formula, space group, system, theory, work function Φ [eV]
ThZn4 (100), I4/mmm, 6.3 Å film, HSEsol, 4.0